First-principles data

| Compound | System | Theory | Remark | Result |
|---|---|---|---|---|
| a-Al2O3 on a-InGaZnO4 | O atom (bonded to 1 O at 1.45 Å and 2 Zn at 2.15 to 2.17 Å; bonded to the added O; 5.4 Å into the amorphous InGaZnO4 from the interface) at interstitial O (charge 0; 5.3 Å into the amorphous InGaZnO4 from the interface) in a stack | HSE06 ΔSCF | atoms' shifts narrowly missed their lab check; one small model of the interface; includes a wider rearrangement of the stack | O 1s chemical shift from the average binding energy in the bulk-like region of the amorphous InGaZnO4 in the absence of the defect 1.39 eV |
| hydrogen-free diamond(100) (2×1) symmetric-dimer surface | O atom (in OH; bonded to H, and to C of the surface) of reacted H2O (split into OH (on C) and H (on C)), surface concentration Γ = 0.99 nm⁻² | HSE06 ΔSCF on r2SCAN+rVV10 geometries | not checked against measurements; other products may be lower | shift in O 1s core ionisation energy relative to oxygen attached to 2 H in H2O gas -1.79 eV |